Task: estimate the r2SCAN-D4/SMD//B3LYP-D4 result for the aqueous cleavage of the Si-O bond of SiH2(SiH3)-OH (a cluster model of silicon) by H3PO4 (3 further explicit waters, etchant at 1 mol/L, associative path) (remark: this method missed its lab check; no saddle was found, so a constrained structure stands in for it).
Answer: relative free energy of TS2 at 25 °C (Si-O cleavage, separated reactants taken as zero) 34.9 kJ/mol

Task: estimate the r2SCAN-D4/SMD//B3LYP-D4 result for Si–O bond cleavage by H$_{3}$PO$_{4}$ in the low-k organosilicate cluster model Si(CH$_{3}$)(OH)$_{2}$-OH in aqueous solution (associative pathway, 3 additional explicit waters, etchant concentration 1 mol/L) (remark: this method missed its lab check; in ωB97M-V/SMD it lies below a neighboring minimum, so is no barrier from that side).
Answer: relative free energy of TS2 at 25 °C (Si-O cleavage, separated reactants taken as zero) 57.7 kJ/mol

Q: What does ωB97M-V/SMD//B3LYP-D4 give for the aqueous cleavage of the Si-Br bond of Si(SiH3)3-Br (a cluster model of silicon after a halogen's etch) by water (helped by F⁻) (associative pathway, 3 additional explicit waters, etchant concentration 1 mol/L) (remark: this method missed its lab check; in ωB97M-V/SMD it lies below a neighboring minimum, so is no barrier from that side)?
A: The free energy of the second transition state (Si–Br bond breaking and 2 hydrogen transfers) with respect to the isolated reactants at 25 °C is 6.6 kJ/mol.

Task: estimate the ωB97M-V/SMD//B3LYP-D4 result for the aqueous cleavage of the Si-N bond of Si(OPO(OH)2)(OH)2-NHSiH3 (a cluster model of nitride in phosphoric acid) by water (3 further explicit waters, in pure water, associative path) (remark: this method missed its lab check; in ωB97M-V/SMD it lies below a neighboring minimum, so is no barrier from that side).
Answer: Gibbs free energy of the second transition state (H transfer) relative to the separated reactants at 25 °C -1.2 kJ/mol

Q: What does ωB97M-V/SMD//B3LYP-D4 give for H$_{3}$PO$_{4}$ attack on Ga(OH)$_{2}$(H$_{2}$O)–OSn(OH)$_{3}$ with rupture of the Ga–O bond in aqueous solution (molecular model of indium, gallium, zinc or tin oxides such as IGZO or ITO) (3 additional explicit water molecules, 1 M etchant, pathway in which the metal first binds the incoming group) (remark: this method missed its lab check; no saddle was found, so a constrained structure stands in for it; includes the metal's uptake of water; the metal may hold too few waters; forms with a further bridge, which can be much lower, were left out)?
A: The relative free energy of TS2 at 25 °C (Ga-O cleavage, separated reactants taken as zero) is -50.0 kJ/mol.

Q: What does ωB97M-V/SMD//B3LYP-D4 give for the aqueous oxidation of the Ge-Si bond of GeH(GeH3)(SiH3)-SiH3 (a cluster model of SiGe) by HO2⁻ (3 further explicit waters, etchant at 1 mol/L, multistep oxidation) (remark: this method missed its lab check; no saddle was found, so a constrained structure stands in for it)?
A: The relative free energy of TS2 at 25 °C (Ge-Si cleavage, separated reactants taken as zero) is 12.7 kJ/mol.

Q: What does ωB97M-V/SMD//B3LYP-D4 give for the cleavage of the Ge–O bond by H$_{2}$O$_{2}$ (O–O bond retained) in water for the GeF$_{3}$-OGe(OH)$_{3}$ cluster model of GeO$_{2}$ (associative pathway, 3 additional explicit waters, etchant concentration 1 mol/L) (remark: this method missed its lab check; in ωB97M-V/SMD it lies below a neighboring minimum, so is no barrier from that side)?
A: The Gibbs free energy of the second transition state (H transfer) relative to the separated reactants at 25 °C is -5.2 kJ/mol, the relative Gibbs energy of TS4 (hydrogen transfer, 25 °C, separated reactants taken as zero) is -19.3 kJ/mol and the Gibbs free energy of TS5 (H transfer) relative to the separated reactants at 25 °C is -19.3 kJ/mol.

Q: What does r2SCAN-D4/SMD//B3LYP-D4 give for the aqueous cleavage of the Si-O bond of Si(OH)2F-OSi(OH)3 (a cluster model of SiO2) by water (helped by H3PO4) (3 further explicit waters, etchant at 1 mol/L, associative path) (remark: this method missed its lab check; in ωB97M-V/SMD it lies below a neighboring minimum, so is no barrier from that side)?
A: The Gibbs free energy of TS2 (2 H transfers) relative to the separated reactants at 25 °C is 33.2 kJ/mol and the Gibbs free energy of TS3 (Si-O bond cleavage) relative to the separated reactants at 25 °C is 41.2 kJ/mol.

Task: estimate the LC-ωPBE-D3(BJ)/SMD//B3LYP-D4 result for the cleavage of the Ta–O bond by H$_{2}$O$_{2}$ (O–O bond retained) in water for the TaO(OH)$_{2}$-OTaO(OH)$_{2}$ cluster model of Ta$_{2}$O$_{5}$ (3 additional explicit water molecules, 1 M etchant, pathway in which the metal first binds the incoming group) (remark: this method missed its lab check; in ωB97M-V/SMD it lies below a neighboring minimum, so is no barrier from that side; includes the metal's uptake of water; the metal may hold too few waters; forms with a further bridge, which can be much lower, were left out).
Answer: Gibbs free energy of the second transition state (H transfer) relative to the separated reactants at 25 °C -60.4 kJ/mol

Task: estimate the LC-ωPBE-D3(BJ)/SMD//B3LYP-D4 result for the oxidative attack of HOCl on the Ge–Si bond of the Ge(SiH$_{3}$)(OH)$_{2}$–SiH$_{3}$ cluster model of SiGe in water (stepwise oxidation mechanism, 3 additional explicit waters, etchant concentration 1 mol/L) (remark: this method missed its lab check; in ωB97M-V/SMD it lies below a neighboring minimum, so is no barrier from that side).
Answer: Gibbs free energy of the second transition state (H transfer) relative to the separated reactants at 25 °C 51.6 kJ/mol

Q: What does r2SCAN-D4/SMD//B3LYP-D4 give for Si–Cl bond cleavage by F⁻ in Si(SiH$_{3}$)$_{3}$–Cl (a cluster model of halogen-etched silicon) in aqueous solution (associative pathway, 3 additional explicit waters, etchant concentration 1 mol/L) (remark: this method missed its lab check; no saddle was found, so a constrained structure stands in for it)?
A: The relative free energy of TS2 at 25 °C (Si-Cl cleavage, separated reactants taken as zero) is 29.2 kJ/mol.

Task: estimate the r2SCAN-D4/SMD//B3LYP-D4 result for the aqueous Ge(GeH$_{3}$)(SiH$_{3}$)(OH)-SiH$_{3}$ + OH⁻ reaction (Ge–Si cleavage, SiGe cluster model) (associative pathway, 3 additional explicit waters, etchant concentration 1 mol/L) (remark: this method missed its lab check; no saddle was found, so a constrained structure stands in for it).
Answer: relative free energy of TS2 at 25 °C (Ge-Si cleavage, separated reactants taken as zero) 82.7 kJ/mol

Q: What does LC-ωPBE-D3(BJ)/SMD//B3LYP-D4 give for H$_{3}$O⁺-mediated Si–N hydrolysis in the SiN_x cluster model Si(NH$_{2}$)$_{2}$F-NHSiH$_{3}$ in aqueous acid (associative pathway, 4 additional explicit waters, etchant concentration 1 mol/L) (remark: this method missed its lab check; in ωB97M-V/SMD it lies below a neighboring minimum, so is no barrier from that side)?
A: The Gibbs free energy of the second transition state (H transfer) relative to the separated reactants at 25 °C is -24.0 kJ/mol.

Task: estimate the ωB97M-V/SMD//B3LYP-D4 result for the oxidative attack of Br$_{2}$ on the Ga–Sb bond of the GaCl$_{2}$(H$_{2}$O)–SbH$_{2}$ cluster model of GaSb in water (stepwise oxidation mechanism, 3 additional explicit waters, etchant concentration 1 mol/L) (remark: this method missed its lab check; no saddle was found, so a constrained structure stands in for it; includes the metal's uptake of water; the metal may hold too few waters).
Answer: ΔG of TS2 vs. separated reactants (Sb–Br formation, 25 °C) -144.0 kJ/mol

Task: estimate the PBE0-D3(BJ)/SMD//B3LYP-D4 result for the aqueous cleavage of the Si-N bond of Si(OH)3-NHSiH3 (a cluster model of silicon nitride) by HF with H3PO4 (3 further explicit waters, etchant at 1 mol/L, its parts already together, associative path) (remark: this method missed its lab check; in ωB97M-V/SMD it lies below a neighboring minimum, so is no barrier from that side).
Answer: relative free energy of TS2 at 25 °C (Si-N cleavage, separated reactants taken as zero) -4.0 kJ/mol

Q: What does r2SCAN-D4/SMD//B3LYP-D4 give for the reaction of the SiGe model cluster Ge(SiH$_{3}$)(OH)$_{2}$-SiH$_{3}$ with two molecules of HF in water that breaks the Ge–Si bond (3 additional explicit water molecules, 1 M preassociated etchant, direct pathway without adduct formation) (remark: this method missed its lab check; in ωB97M-V/SMD it lies below a neighboring minimum, so is no barrier from that side)?
A: The Gibbs free energy of TS2 (2 H transfers) relative to the separated reactants at 25 °C is 127.0 kJ/mol.

Task: estimate the ωB97M-V/C-PCM//B3LYP-D4 result for the aqueous-phase attack of the H$_{2}$F$_{3}$⁻ ion that cleaves the Si–N bond of Si(NH$_{2}$)$_{3}$-N(SiH$_{3}$)$_{2}$ (a cluster representing silicon nitride) (associative pathway, 3 additional explicit waters, etchant concentration 1 mol/L) (remark: this method missed its lab check; in ωB97M-V/SMD it lies below a neighboring minimum, so is no barrier from that side).
Answer: Gibbs free energy of the second transition state (H transfer) relative to the separated reactants at 25 °C 22.6 kJ/mol

Q: What does r2SCAN-D4/SMD//B3LYP-D4 give for acid hydrolysis of the Si–O bond in the SiO$_{2}$ cluster model Si(OSiH$_{3}$)$_{2}$(OH)-OSiH$_{3}$ by aqueous H$_{3}$O⁺ (associative pathway, 3 additional explicit waters, etchant concentration 1 mol/L) (remark: this method missed its lab check; in ωB97M-V/SMD it lies below a neighboring minimum, so is no barrier from that side; probably too high, as the hydronium must stay beside the bond)?
A: The Gibbs free energy of the second transition state (H transfer) relative to the separated reactants at 25 °C is 80.5 kJ/mol.

Q: What does ωB97M-V/SMD//B3LYP-D4 give for Si-Br bond breaking in SiH$_{3}$-Br (etchant: HF, solvent: water) (associative pathway, 3 additional explicit waters, etchant concentration 1 mol/L) (remark: this method missed its lab check; no saddle was found, so a constrained structure stands in for it)?
A: The relative free energy of TS2 at 25 °C (Si-Br cleavage, separated reactants taken as zero) is 14.0 kJ/mol.

Q: What does r2SCAN-D4/SMD//B3LYP-D4 give for the aqueous cleavage of the Si-O bond of Si(OH)-O at a bridgehead of the cage Si(OSiH2O)3SiH (a cluster model of SiO2) by HF (associative pathway, 3 additional explicit waters, etchant concentration 1 mol/L) (remark: this method missed its lab check; in ωB97M-V/SMD it lies below a neighboring minimum, so is no barrier from that side)?
A: The free energy of the second transition state (Si–O bond breaking and hydrogen transfer) with respect to the isolated reactants at 25 °C is 38.6 kJ/mol.

Q: What does LC-ωPBE-D3(BJ)/SMD//B3LYP-D4 give for the splitting of the silicon model compound SiH$_{2}$(SiH$_{3}$)-SiH$_{3}$ at the Si-Si bond by the HF$_{2}$⁻ anion in water (associative pathway, 3 additional explicit waters, etchant concentration 1 mol/L) (remark: this method missed its lab check; no saddle was found, so a constrained structure stands in for it)?
A: The relative Gibbs energy of TS2 (Si-Si cleavage, 25 °C, separated reactants = 0) is 128.0 kJ/mol.

Task: estimate the ωB97M-V/SMD//B3LYP-D4 result for the aqueous cleavage of the Sn-O bond of Sn(OH)3-OGa(OH)2(H2O) (a cluster model of an oxide of In, Ga, Zn or Sn, such as IGZO or ITO) by HF with H3O⁺ (via initial addition of the incoming ligand to the metal, 1 M etchant as a preformed complex, 3 added explicit waters) (remark: this method missed its lab check; in ωB97M-V/SMD it lies below a neighboring minimum, so is no barrier from that side; includes the metal's uptake of water; the metal may hold too few waters; forms with a further bridge, which can be much lower, were left out).
Answer: Gibbs free energy of TS2 (2 H transfers) relative to the separated reactants at 25 °C -67.6 kJ/mol

Task: estimate the LC-ωPBE-D3(BJ)/SMD//B3LYP-D4 result for the attack of water that breaks the Si–Si bond of the SiGe cluster model SiH$_{2}$(OH)-Si(GeH$_{3}$)$_{3}$ in the aqueous phase (microsolvated by 3 additional waters, in pure water, direct adduct-free channel) (remark: this method missed its lab check; in ωB97M-V/SMD it lies below a neighboring minimum, so is no barrier from that side).
Answer: Gibbs free energy of the second transition state (H transfer) relative to the separated reactants at 25 °C 73.9 kJ/mol

Task: estimate the PBE0-D3(BJ)/SMD//B3LYP-D4 result for the rupture of the Si–O bond in the Si(OH)$_{2}$-O moiety of the Si(OH)$_{2}$O(SiH$_{2}$O) ring (a cluster mimicking strained SiO$_{2}$) by H$_{3}$PO$_{4}$ in aqueous medium (associative pathway, 3 additional explicit waters, etchant concentration 1 mol/L) (remark: this method missed its lab check; in ωB97M-V/SMD it lies below a neighboring minimum, so is no barrier from that side; a structure keeps a stray imaginary mode).
Answer: Gibbs free energy of the second transition state (H transfer) relative to the separated reactants at 25 °C 3.0 kJ/mol